Simulation summary

1. BaCaZnIn (F4̄3m): r2SCAN density of states within about 0.2 eV of the Fermi level 0.695 states/eV per atom, mean Fermi velocity 4.757 10⁵ m/s, shear modulus (Hill average) 16.02 GPa, Young's modulus (Hill average) 40.68 GPa, elastic constant C11 43.50 GPa, elastic constant C12 22.37 GPa
2. Mg₃Au₂Ag₂(0001) (R3̄m), film thickness 20.1 Å: PBEsol (remark: doubtful) density of states within about 0.2 eV of the Fermi level 0.262 states/eV per atom
3. ZrTiAs2 (R3m), (11-20) surface, 7.3 Å film: PBEsol density of states within about 0.2 eV of the Fermi level 0.625 states/eV per atom
4. WRuCu₂Al₆ (Amm2): r²SCAN+SOC density of states within about 0.2 eV of the Fermi level 0.416 states/eV per atom